Calculated properties

bare (110)-oriented molybdenum surface, N atom (in C10H24N3W; bonded to 2 C and W) of reacted W(NtBu)2(NMe2)2 (split into C10H24N3W (on Mo) and C2H6N (on Mo)), surface coverage 0.65 nm⁻² by r²SCAN ΔSCF on r²SCAN+rVV10 geometries (remark: not checked against measurements; other products may be lower) => core-level N 1s binding-energy shift (relative to N bonded to 2 C and W in gaseous W(NtBu)2(NMe2)2, after adding the adsorbate-free surface's work function) -0.21 eV, initial-state part of the N 1s shift (relative to N bonded to 2 C and W in gaseous W(NtBu)2(NMe2)2, after adding the adsorbate-free surface's work function) 1.76 eV, final-state (screening) part of the N 1s shift (relative to N bonded to 2 C and W in gaseous W(NtBu)2(NMe2)2, after adding the adsorbate-free surface's work function) -1.97 eV
fluorinated monoclinic HfO2(-111) with a surface F density of 18.3 × 10¹⁴ cm⁻², N atom (bonded to 2 C and Si) of intact adsorbed SiH(NMe2)3, surface coverage 0.76 nm⁻² by PBEsol ΔSCF on r²SCAN+rVV10 geometries (remark: not checked against measurements; the surface is metastable, as it has a lower form; a bond of the surface opens) => EB(N 1s) − EB(N 1s, N bonded to 2 C and Si in gas-phase SiH(NMe2)3) 2.83 eV
bare Cu2O(111), N atom (in C8H21N2Si; bonded to H, C and Si, and to Cu of the surface) of reacted SiH2(NHtBu)2 (split into C8H21N2Si (on Cu and O) and OH (with O from the slab, with no bond to the surface)), coverage 0.81 per nm² by r²SCAN ΔSCF on r²SCAN+rVV10 geometries (remark: not checked against measurements; another termination may be more stable; the surface is metastable, as it has a lower form; includes a rearrangement of the slab; other products may be lower) => core-level N 1s binding-energy shift (relative to N bonded to H, C and Si in gaseous SiH2(NHtBu)2) 0.98 eV, initial-state part of the N 1s shift (relative to N bonded to H, C and Si in gaseous SiH2(NHtBu)2) 2.81 eV, final-state (screening) part of the N 1s shift (relative to N bonded to H, C and Si in gaseous SiH2(NHtBu)2) -1.83 eV
hydroxylated wurtzite ZnO(0001) with a bridging OH density of 5.6 × 10¹⁴ cm⁻², N atom (bonded to 3 H, and to Zn of the surface; donating 2 H bonds to O) of intact adsorbed NH3, surface coverage 0.92 nm⁻² by HSE06 ΔSCF on r²SCAN+rVV10 geometries (remark: not checked against measurements; the slab has an unscreened polarization field; a bond of the surface opens) => N 1s binding energy shift relative to N bonded to 3 H in gas-phase NH3 -2.80 eV
bare (111)-oriented iridium surface, N atom (bonded to 2 C and Hf, and to Ir of the surface; one of 2 alike) of intact adsorbed Hf(NEtMe)4, surface coverage 0.63 nm⁻² by PBEsol ΔSCF on r²SCAN+rVV10 geometries (remark: not checked against measurements) => core-level N 1s binding-energy shift (relative to N bonded to 2 C and Hf in gaseous Hf(NEtMe)4, after adding the adsorbate-free surface's work function) 0.82 eV
hexagonal boron nitride, complex of H in an interstitial position and a C-on-B substitution, at the measured lattice, charge 0, atom: N with 2 B at 1.44 Å and 1 C at 1.48 Å, 1.5 Å from the defect by r²SCAN ΔSCF (remark: such values missed their lab check) => N 1s BE shift vs. pristine crystal 0.41 eV, initial-state component of the nitrogen 1s XPS chemical shift, referenced to the defect-free host 0.53 eV, final-state term of the N 1s CLS (referenced to the defect-free bulk) -0.12 eV
beta-silicon nitride (P63/m, #176), complex of antisite Si on the N sublattice and antisite Si on the N sublattice, charge -2, on the N site with 3 Si at 1.73 to 1.74 Å, atom: N with 3 Si at 1.71 to 1.77 Å, 2.9 Å from the defect by r²SCAN ΔSCF (remark: such values missed their lab check) => N 1s binding energy shift with respect to the corresponding site in the pristine bulk -1.88 eV, N 1s core-level binding energy shift relative to the average over N sites in the perfect crystal -1.77 eV, initial-state N 1s binding-energy shift with respect to the corresponding site in the pristine crystal -1.59 eV, screening contribution to the N 1s binding-energy shift with respect to the corresponding site in the pristine crystal -0.29 eV
bare Ge(100), with buckled dimers (p(2×2)), N atom (in C4H13N2Si; bonded to 2 C and Si) of the adsorbed product of the step SiH(NMe2)3 → SiH(NMe2)2* + NMe2*, coverage 0.78 per nm² by PBEsol ΔSCF on r²SCAN+rVV10 geometries (remark: not checked against measurements; the product may have lower forms) => EB(N 1s) − EB(N 1s, N bonded to 2 C and Si in gas-phase SiH(NMe2)3) 0.13 eV